Computed values

| Crystal | Case | Method | Remark | Result |
|---|---|---|---|---|
| cubic indium(III) oxide | Cu replacing In (CuIn), S6-symmetric In site, neutral, 2 unpaired electrons | HSE | - | on-site spring constant k$_{min}$ of copper in the most compliant direction 11.9 eV/Å²; on-site IFC of Cu (intermediate axis) 14.6 eV/Å²; largest eigenvalue of the on-site force-constant matrix of Cu 14.6 eV/Å² |
| diamond (carbon) | substitutional Cu (CuC), neutral, 3 unpaired electrons | GGA-PBEsol | from a small supercell, whose images affect the defect strongly | diagonal element of the isotropic on-site force-constant matrix of Cu 31.1 eV/Å² |